{"formula": "low-density non-crystalline InGaZnO₄ (mass density 5.24 g/cm³)", "case": "O atom (of a hydroxyl; neighbours Zn at 1.97 Å (which has 4 O), Zn at 2.17 Å (4 O), In at 2.20 Å (5 O); H at 0.970 Å; 0.97 Å from the defect) at interstitial H (charge +1; as a hydroxyl; nearest metals Zn at 2.4 Å, In at 2.6 Å, Zn at 2.6 Å, Zn at 2.8 Å and In at 2.9 Å), spectral broadening 1 eV, measured ZnO peak used as the energy calibration standard", "xc": "r2SCAN with a full core hole", "remark": "not checked against measurements; a learned potential made the glass", "peak cross-section of the O K-edge absorption (1st of 3 peaks) [Mb]": 1.68, "peak cross-section of the O K-edge absorption (2nd of 3 peaks) [Mb]": 0.53, "peak cross-section of the O K-edge absorption (3rd of 3 peaks) [Mb]": 0.56}
{"formula": "clean ruthenium (0001) surface", "case": "reaction C4H11OSi* + H2O → SiMe3(OMe) + OH* at a full inhibitor layer of methoxytrimethylsilane (bound by SiMe3(OMe) → SiC4H11O* + ½ H2; 2.5 per nm²), A = 1.57 nm² per cell", "xc": "r2SCAN+rVV10", "remark": "some of the layer's molecules broke further as it was packed", "Bader charge of the reacting C atom at the transition state [e]": -1.16, "Bader charge of the reacting H atom at the transition state [e]": 0.47}
{"formula": "amorphous HfO₂ surface with an OH density of 6.7 nm⁻²", "case": "reaction O-H* + Hf(OtBu)4 → O-Hf(OtBu)3* + tBuOH (Hf(OtBu)4 = tetrakis(tert-butoxo)hafnium) at a full inhibitor layer of butanethiol (bound by BuSH + OH* → C4H9S* + H2O; 3.3 per nm²), at a gas pressure of 10 Pa, in a 1.19 nm² simulation cell", "xc": "transition-state theory on rev-vdW-DF2//r2SCAN+rVV10", "remark": "not checked against measurements; a surface atom is drawn up, over an unknown barrier; an unconfirmed saddle; crowded by its periodic images; one patch of a glass that a learned potential made; with estimated vibrations", "log10 of the net rate per site in s⁻¹, ignoring competing reactions (150 °C)": -17.5, "log10 of the net rate per site in s⁻¹, ignoring competing reactions (250 °C)": -15.6, "log10 of the net rate per site in s⁻¹, ignoring competing reactions (350 °C)": -14.3}
{"formula": "elementary step MoO₂Cl₂* → MoOCl₂* + O* on O-covered Mo(110) with 6.2 preadsorbed O atoms per nm²", "case": "in-plane cell area 1.12 nm²", "xc": "harmonic transition-state theory on r2SCAN+rVV10//rev-vdW-DF2", "remark": "the same calculation in rev-vdW-DF2 missed its lab check on clean surfaces' barriers; the layer rearranges into a higher form than its reference, and a lower one may exist; an adsorbed state may be short-lived", "log10 of the backward rate constant in s⁻¹ (300 °C, per site at unit coverages)": 7.1}
{"formula": "amorphous Si:H at 10 at.% H concentration (cell composition H₁₂Si₁₀₈)", "case": "reaction Si-Si + H2 → Si-H + H-Si of one molecule with one Si-Si bond, attack on Si bonded to 4 Si at one representative 2.36 Å bond, displacing Si bonded to 4 Si at 88°, 102° and 111° to the breaking bond", "xc": "rev-vdW-DF2 on r2SCAN+rVV10 geometries", "remark": "barely checked against measurements; a learned potential made the glass; other bonds change too; probably about 0.2 eV too low, to judge by coupled cluster on molecules", "activation barrier (from the molecule's lowest state beside the bond) [eV]": 1.47}
{"formula": "gas-phase formation of Mo(OOH)Cl₄ and HCl from MoCl₅ and H₂O₂ by protonolysis", "xc": "PW6B95-D3(BJ)//ωB97X-D3(BJ)", "remark": "the same calculation in ωB97M-V missed its lab check on transition metals' reaction enthalpies", "reaction enthalpy at 298 K [kJ/mol]": -21.5}
{"formula": "SiCl(OH)₂⁺ + Cl + 2e⁻ channel in electron ionization of gaseous SiCl₂(OH)₂", "xc": "r2SCAN-D4//ωB97X-D3(BJ)", "remark": "not checked against measurements", "thermochemical threshold energy at 0 K [eV]": 12.08}
{"formula": "bond-switching model of amorphous SiO₂ at normal density", "case": "one Kr atom, at the TS, bottleneck of one cell, ring = 7 Si + 7 O, d(bottleneck center–nearest atom) = 2.3 Å in the unperturbed host, guest–host d_min = 2.68 Å for Kr···O", "xc": "r2SCAN+rVV10", "remark": "the glass is a bond-switching model", "harmonic wavenumber of the guest with the glass held still (highest mode) [cm-1]": 180, "harmonic wavenumber of the guest with the glass held still (2nd highest mode) [cm-1]": 150}